DFT results

- MgHg5Se4Te2 [P3m1], +2% biaxial strain in the (0001) plane, other dimensions held: LC-ωPBE calculated min. direct gap 4.142 eV, E<sub>strain</sub> 9.420 meV atom⁻¹, mean in-plane stress (negative in compression) 2.483 GPa
- BaCaS2O8 [R-3]: DD-r2SCANH calculated min. direct gap 10.45 eV
- SnSiO<sub>3</sub> [R-3]: evGW0@r2SCAN calculated min. direct gap 4.940 eV
- Zn2ZrO4 [Imma]: DFT (PBEsol) calculated min. direct gap 2.555 eV
- Ca<sub>3</sub>SnSe<sub>4</sub> [P4/mmm], at 2 gigapascals: hybrid DFT (HSE06) calculated min. direct gap 0.608 eV
- cuprite (cuprous oxide), uniaxial strain ε = +2.25% along [111]: hybrid DFT (HSE06) calculated min. direct gap 2.019 eV; vs lab value: unstrained Cu2O (cuprite, Pn-3m): band gap 2.0 eV
- CsYS<sub>2</sub>O<sub>8</sub> [P-3m1], using the CsScS<sub>2</sub>O<sub>8</sub> cell parameters: DFT (PBEsol) calculated min. direct gap 5.188 eV
- ordered PbSe<sub>0.6</sub>Te<sub>0.4</sub> [Immm], at 4 gigapascals: hybrid DFT (HSE06) calculated min. direct gap 0.531 eV
- Rb<sub>6</sub>OTe<sub>2</sub> [Fm-3m], using the Cs<sub>6</sub>OTe<sub>2</sub> cell parameters: DD-r2SCANH calculated min. direct gap 2.816 eV
- RbLiZnO<sub>2</sub> [P3m1]: DFT (LDA) calculated min. direct gap 1.625 eV
- Zn2GeO4 [I-42m]: DD-r2SCANH calculated min. direct gap 5.500 eV; vs lab value: Zn2GeO4 (R-3): band gap 4.68 eV
- ordered Sn<sub>0.5</sub>Ge<sub>0.5</sub> [C2/m], at 8 gigapascals: HSEsol calculated min. direct gap 0.695 eV
- NaICl<sub>6</sub> [R-3]: hybrid DFT (HSE06) calculated min. direct gap 3.438 eV, G<sub>H</sub> 4.54 GPa, E<sub>Hill</sub> 11.57 GPa, C<sub>11</sub> 13.46 GPa, C<sub>12</sub> 3.89 GPa, C<sub>13</sub> 6.17 GPa
- KSrRhH<sub>6</sub> [F-43m], (110) in-plane biaxial strain of +3%, no out-of-plane cell relaxation: DFT (LDA) calculated min. direct gap 2.827 eV
- In<sub>4</sub>BiSb<sub>3</sub> [P-43m], uniaxial strain ε = +2.4% along [001]: CAM-B3LYP (remark: doubtful: the cell may not be fully relaxed) calculated min. direct gap 1.577 eV, axial stress under uniaxial loading (tensile positive) 1.174 GPa
- LiCd2GaTe4 [I-42m], at 1.5 GPa: hybrid DFT (HSE06) calculated min. direct gap 2.217 eV